| compound | space group | theory | calculated Eg [eV] |
|---|---|---|---|
| Li2PbGeSe3S | Cm | M06-SX | 2.77 |